Computed values

Q: What does DFT (PBEsol) give for a Co2Pd3Ni(11-20) slab [P3m1, trigonal] (5.3 Å film)?
A: The net moment is 0.89 μB per atom.

Q: What does DFT (PBEsol) give for the (10-11) surface of Ta2Nb5Co6 [R-3m] (4.2 Å film)?
A: The net moment is 0.17 μB per atom.

Task: estimate the LDA+SOC result for a (110) slab of PaCl4 (protactinium(IV) chloride) [I41/amd, tetragonal] (8.8 Å film) (remark: doubtful: differences from other cells or methods may come from unequal k-meshes, smearings or other settings).
Answer: net moment 0.12 μB per atom

Task: estimate the PBEsol+SOC result for MnIr2Al4 [R-3m, rhombohedral].
Answer: net moment 0.45 μB per atom

Q: What does HSE12 give for Mg3MnO4 [I4/mmm, tetragonal] (remark: not the ground state)?
A: The net moment is 0.62 μB per atom.

Task: estimate the HISS result for a (110) slab of CuV2O6 (copper(II) metavanadate) [P-1, triclinic] (12.8 Å film).
Answer: net moment 0.11 μB per atom

Task: estimate the DFT (PBEsol) result for a Mg4MnSTe4(100) slab [I-4, tetragonal] (19.7 Å film).
Answer: net moment 0.50 μB per atom

Q: What does HISS give for Nb5Co5RuPt [Imm2]?
A: The net moment is 0.71 μB per atom.

Q: What does hybrid DFT (HSE06) give for PdNi4 [I4/mmm, tetragonal]?
A: The net moment is 0.78 μB per atom.

Q: What does PBEsol+SOC give for MgLa2FeS6 [R-3, rhombohedral]?
A: The net moment is 0.18 μB per atom.

Q: What does hybrid DFT (HSE06) give for a ScHfIrCo(110) slab [F-43m, cubic] (6.7 Å film)?
A: The net moment is 0.15 μB per atom.

Task: estimate the DFT (r2SCAN) result for a (001) film of FeAs (iron monoarsenide) (about 9 Å thick, with Bi for the outermost As).
Answer: net moment 1.02 μB per atom

Q: What does HISS give for a Sc5CoNi4(110) slab [P4/mmm, tetragonal] (4.4 Å film)?
A: The net moment is 0.06 μB per atom.

Q: What does HISS give for a Sr2FeO3(010) slab [Immm, orthorhombic] (7.6 Å film)?
A: The net moment is 0.67 μB per atom.

Q: What does hybrid DFT (HSE06) give for the (110) surface of Co2Pd2Ni [I4mm] (3.7 Å film)?
A: The net moment is 1.13 μB per atom.

Task: estimate the HISS result for a Rh5Ni4(101) slab [I4/mmm, tetragonal] (13.2 Å film).
Answer: net moment 1.13 μB per atom

Task: estimate the DFT (r2SCAN) result for ZrMnGe [I4/mmm, tetragonal].
Answer: net moment 1.24 μB per atom

Q: What does DFT (PBEsol) give for a (001) film of MoPt6Ni5 (about 11 Å thick ({110} on the underlying tetragonal axes))?
A: The net moment is 0.21 μB per atom.

Task: estimate the HSE06+D3 result for a sheet of Mg2NiBr6 [C2/m, monoclinic] (1 layer).
Answer: net moment 0.22 μB per atom

Task: estimate the hybrid DFT (HSE06) result for Ti2WCo3AlGe2 [Pm, monoclinic].
Answer: net moment 0.32 μB per atom

Task: estimate the DFT (r2SCAN) result for a monoclinic wolframite-type cupric tungstate(001) slab [P2/c, monoclinic] (7.5 Å film) (remark: not the ground state).
Answer: net moment 0.17 μB per atom

Task: estimate the DFT (LDA) result for a (100) film of CrRh8 (about 8 Å thick ({110} on the underlying cubic axes), with Au for the outermost Rh).
Answer: net moment 0.00 μB per atom

Task: estimate the rVV10 result for a sheet of VSnPtS6 [Cm, monoclinic] (1 layer).
Answer: net moment 0.11 μB per atom

Task: estimate the vdW-DF2 result for NdCoSb2 [P4/nmm] (remark: doubtful: the cells may be in different spin or electronic states, so their differences needn't come from the stated change).
Answer: net moment 1.00 μB per atom